Calculations on the (010) surface plane of monoclinic Y₃La₂Si₄ (space group P2₁/c, #14) (outermost layer LaY, subsurface Si) with r2SCAN yield a tensile surface stress averaged over directions of 1.0 N/m.
Calculations on C14H12Ag2N2O4 (space group C2/c) with r²SCAN+rVV10 yield a calculated layer band gap of 2.14 eV.
Calculations on Nb incorporated on the Ti sublattice in monoclinic TiGeO₄ (space group P2₁/c, #14) with r²SCAN with HSE06 band edges (remark: further charges may be stable) yield a unpaired electrons (charge +1) of 0.00 and a unpaired electrons (charge 0) of 1.
With r2SCAN, we obtain for a self-trapped electron polaron in orthorhombic Ag₈GeS₆ (space group Pna2₁, #33) (remark: no self-trapped carrier was found) a trapping energy of 0.00 eV.